DFT results

According to SevenNet-l3i5 (machine-learned potential), K3LaF6 (C2/m) has a volume of 21.4 Å³/atom.
According to r2SCAN+D3(BJ)-ATM, an As substitutional on Sb (next to 3 Ga and 1 In) in ordered In<sub>0.25</sub>Ga<sub>0.75</sub>P<sub>0.25</sub>Sb<sub>0.75</sub> (P1, no. 1) (sublattice concentration 1/12) (remark: doubtful: it includes the strain energy of another functional's geometry) has a substitution energy of -0.50 eV.
According to mBEEF, a neutral Ge vacancy (site 3 of 6) in Ge<sub>11</sub>C (C2, no. 5) (24-atom supercell, Ge-rich conditions) (remark: doubtful: it includes the strain energy of another functional's geometry) has a defect formation energy of 0.66 eV.
At the HSE06 level, the (100) PbSbO<sub>2</sub>I surface (Cmcm, no. 63) (slab thickness = 8.6 Å) shows a mean distance to the nearest neighbour of 2.381 Å, a distance between the film's outermost nuclei of 8.790 Å and a shortest distance between two atoms of 1.960 Å.
According to PBEsol, a Si substitutional on Ge in Mn<sub>2</sub>PtGe (manganese platinum germanide) (P4/mmm, no. 123) (sublattice concentration 1/8) has a substitution energy of -0.60 eV.
At the mBEEF level, intermetallic CrNi<sub>14</sub>Ga (P4/mmm, no. 123) shows a density of states within about 0.4 eV of the Fermi level of 1.016 states/eV per atom, a spin polarisation near the Fermi level of -42.26 % and a largest spin moment on one atom of 2.969 μB.
At the WC level, a Sb substitutional on Mg in wurtzite-derived Mg<sub>2</sub>PN<sub>3</sub> (doped with 6.25% antimony) shows a net spin moment of the cell of 1 μB and a largest spin moment on one atom of 0.436 μB.
At the WC level, an Al substitutional on Zn (8-fold site) in intermetallic CaCu<sub>2</sub>Zn<sub>9</sub> (P6/mmm, no. 191) (sublattice concentration 1/27) (remark: doubtful: it includes the strain energy of another functional's geometry) shows a substitution energy of -0.34 eV.
According to PBEsol, Ag substituting for Ti in β-Ti3Au (Pm-3n) (1 in 24) has a substitution energy of 1.09 eV.
At the r2SCAN-L level, a neutral Cu interstitial in Ca2CuN2 (I4/mmm) (25-atom cell) shows a density of states within about 0.4 eV of the Fermi level of 0.566 states/eV per atom.
At the PBEsol level, FeAl6Si2 (P-62m) shows a density of states within about 0.2 eV of the Fermi level of 0.314 states/eV per atom, a shear modulus (Hill average) of 61.87 GPa, a Young's modulus (Hill average) of 154.8 GPa, an elastic constant C11 of 205.7 GPa, an elastic constant C12 of 67.95 GPa and an elastic constant C13 of 60.08 GPa.
At the HSE06 level, an In substitutional on Hg in Cu<sub>2</sub>HgSiSSe<sub>3</sub> (Cm, no. 8) (doped with 12.5% indium) shows a calculated widest gap near the Fermi level of 0.895 eV and a calculated gap between filled and empty levels of 0.000 eV.
According to rVV10, a neutral N vacancy (next to 1 C) in CoC<sub>6</sub>N<sub>6</sub>H<sub>8</sub>O<sub>2</sub> (C2/m, no. 12) (supercell of 46 atoms) has a net spin moment of the cell of 5 μB and a largest spin moment on one atom of 2.577 μB.
According to WC, the (010) intermetallic TiW<sub>2</sub>AgAl<sub>5</sub> surface (Fmm2, no. 42) (slab thickness = 13.5 Å) has a work function of 4.32 eV.
According to LDA, a Si substitutional on Al (site 3 of 4) in intermetallic ScHf<sub>3</sub>Al<sub>8</sub> (P3m1, no. 156) (sublattice concentration 1/24) (remark: doubtful: it includes the strain energy of another functional's geometry) has a substitution energy of -0.16 eV.
According to r2SCAN, intermetallic RuCoCu<sub>2</sub> (P4/mmm, no. 123) has a density of states within about 0.2 eV of the Fermi level of 0.661 states/eV per atom, a mean Fermi velocity of 3.830 10⁵ m/s, a spin polarisation near the Fermi level of 7.99 % and a largest spin moment on one atom of 2.028 μB.
According to PBEsol, Y<sub>3</sub>In<sub>3</sub>Se<sub>2</sub>S<sub>4</sub> (P1, no. 1) has a hole mass (harmonic mean over directions) of 0.296 m_e, a highest zone-centre vibration of the computed cell of 253.5 cm⁻¹ and an energy of mixing from YInSe2 and YInS2 in the R3m structure of 1.934 meV/atom.
At the PBEsol level, Ca<sub>3</sub>CoMnO<sub>6</sub> (calcium cobalt manganese oxide) (R-3c, no. 167) shows a largest spin moment on one atom of 2.568 μB.
At the OFR2 level, a Mg substitutional on Si in beta-silicon carbide (sublattice concentration 1/27) shows a calculated widest gap near the Fermi level of 0.786 eV and a calculated gap between filled and empty levels of 0.000 eV. In the lab, undoped SiC (cubic, F-43m) shows a band gap of 2.42 eV.
At the r2SCAN level, the (110) surface of MoRh3Al2 (P4/mmm) (6.1 Å film) shows a work function of 4.72 eV.
According to vdW-DF2, neutral O in an interstitial position in ordered Sn<sub>0.5</sub>Ge<sub>0.5</sub>Se (P2<sub>1</sub>/c, no. 14) (32-site supercell, all Δμ = 0 relative to the elemental phases) (remark: doubtful: it includes the strain energy of another functional's geometry) has a defect formation energy of 0.20 eV.
At the MACE-MPA-0 (machine-learned potential) level, TiPdSi (titanium palladium silicide) (Pnma, no. 62) shows an energy of formation of -0.85 eV/atom.
According to PBEsol, a P substitutional on Te (site 2 of 5) in ordered Cd<sub>0.6</sub>Hg<sub>0.4</sub>Te (Cm, no. 8) (sublattice concentration 1/15) has a calculated gap between filled and empty levels of 0.000 eV.
At the r2SCAN level, Si substituting for Ga (site 5 of 8) in Ga8P2As5Sb (Pm) (1 in 16) shows a lattice constant a of 6.898 Å, a lattice constant b of 4.040 Å, a lattice constant c of 13.10 Å, a mean distance from the doped site to its 4 nearest neighbours of 2.406 Å and a change in volume per atom of 0.007 %.